Simulation summary

At the DFT (PBEsol) level, Hg2AsI(11-20) (R3m) (4.5 Å film) shows an electron affinity of 3.6 eV.

At the PBE+D4 level, a two-dimensional (2D) nanosheet of LaBiO2I2 (P4mm) (2 layers) (remark: doubtful) shows an electron affinity of 5.1 eV.